## cubic scandium oxide, Cd replacing Sc, site 8a, first coordination shell 6 × O, average site–O distance 2.12 Å
DD-RSH-CAM results
remark: this charge state isn't settled
distance from the Cd atom to its nearest neighbour, O (charge +1): 2.18 Å
displacement of the Cd atom from the lattice site (charge +1): 0.00 Å
distance from the Cd atom to its nearest neighbour, O (charge -1): 2.28 Å
displacement of the Cd atom from the lattice site (charge -1): 0.00 Å